First-principles data

Calculations on Mg-doped antipolar orthorhombic Pbca Hf0.5Zr0.5O2 with 3.12% Mg on the cation sites and 1.56% charge-compensating O vacancies on the O sites (clamped to the polar phase's (111) plane at +2% biaxial strain, in its own lowest orientation, one quasi-random Zr16Hf15MgO63 cell) with r2SCAN+rVV10 yield an effective coordination number of oxygen of 3.4 and a mean bond length of oxygen atoms of 2.151 Å. Calculations on In,Nb co-doped antipolar orthorhombic Pbca ZrO2 with 3.12% In and 3.12% Nb on the cation sites (stress-free, one quasi-random Zr30InNbO64 cell) with r2SCAN+rVV10 yield an effective coordination number of oxygen of 3.4 and a mean bond length of oxygen atoms of 2.144 Å.